Compound; Space group; Theory; Result
CuPt-ordered GaInSb2; -; r2SCAN+rVV10; B_0 50 GPa
hexagonal Al3AuRhNiHf3; P-6; r2SCAN; "magnitude of the Ni quadrupole coupling constant 9.68 MHz; Ni NQR frequency ν_NQR (highest line) 4.84 MHz; electric field gradient V_zz at Rh 16.1 ×10²¹ V/m²; EFG asymmetry parameter η at the Rh site 0.00; electric field gradient V_zz at Al -0.86 ×10²¹ V/m²; EFG asymmetry parameter η at the Al site 0.51"
tetragonal SnGaAgSe4; I-4; r2SCAN+rVV10; E(VB) − E(VB−1) 0.00 eV
orthorhombic Pt6Ca2GeAs; Pmmn; r2SCAN; "Pt 5d electron count per atom (filled states) 9.1; band center ε_5d − E_F of occupied Pt states -3.28 eV; Ge 4s electron count per atom (filled states) 1.4; band center ε_4s − E_F of occupied Ge states -9.72 eV; Ge 4p electron count per atom (filled states) 3.0; band center ε_4p − E_F of occupied Ge states -4.19 eV"